First-principles data

With r2SCAN+U, we obtain for Fe5O6 [P-1] a density of 5.28 g/cm³ and an energy above competing phases of 69 meV/atom.
With DFT-PBE, we obtain for La₃BaPS₄ [Cmc2₁] a volume of 29.3 Å³ per atom.
With DFT-PBE, we obtain for K₃BP₂ [Immm] a net magnetic moment of 0.00 μB per atom.
Calculations on LaZnSi [I41md] with DFT-r2SCAN yield a largest atomic moment of 0.08 μB, a magnetisation of 0.05 T and a size of the spin polarisation at Fermi level of 37 %.
With r2SCAN+rVV10, we obtain for the gold scandium fluoride Au₂Sc₅F₂₁ [P1̄] a calculated least direct gap of 2.89 eV.
Calculations on AgNO3 [P63/m] with DFT-r2SCAN yield a formation energy of -0.28 eV per atom. When AgNO3 (Pbca) is measured, the formation enthalpy is -124.4 kJ/mol, or -0.2579 eV/atom (298 K).
With DFT-PBE, we obtain for the uranium tantalum boride UTaB₄ [Cmmm] a formation energy of -0.56 eV per atom.
With r2SCAN+U fit to orders, we obtain for the manganese iron oxide MnFeO₃ [Cc] (transition: Néel) a Curie-Weiss temperature by the fit to orders of -687 K, a magnon bandwidth by the fit to orders of 88 meV and a magnon speed by the fit to orders of 9.0 km/s.
With r2SCANh, we obtain for ZnRb₂SiO₄ [I4̄] a formation energy of -2.33 eV per atom.
Calculations on Ti₃CO₂ [C2/m] with DFT-PBE yield a formation energy of -1.98 eV per atom.
Calculations on the ytterbium manganese selenide Yb₂MnSe₄ [Fd3̄m] with DFT-r2SCAN yield a density of 6.33 g/cm³, an energy above competing phases of 76 meV/atom, a cohesive energy of 4.06 eV/atom and a states at Fermi level of 0.96 per eV per atom.
With the learned potential PET-MAD, at its own relaxed structure and not DFT's, we obtain for Pb₂PO₄I [Pc] a volume in a learned potential, at its own relaxed structure of 19.30 Å³ per atom, a formation energy in a learned potential, at its own relaxed structures of -1.789 eV per atom and an energy above rivals in a learned potential, at its own relaxed structures of 54 meV per atom.
With optB86b-vdW, we obtain for monoclinic disilver carbonate a net magnetic moment of 0.00 μB per atom.
With DFT-r2SCAN, we obtain for the manganese cobalt ruthenium phosphide MnCoRuP [P4/nmm] a largest atomic moment of 3.36 μB, a magnetisation of 1.23 T, a size of the spin polarisation at Fermi level of 100 % and a lead of parallel spins over the best other order of 66 meV per magnetic atom.
With DFT-HSE06, we obtain for SrZnBiH [P63mc] a calculated least direct gap of 1.02 eV.
With r2SCAN+U, we obtain for MnCdOF₂ [I2₁2₁2₁] a net magnetic moment of 0.00 μB per atom.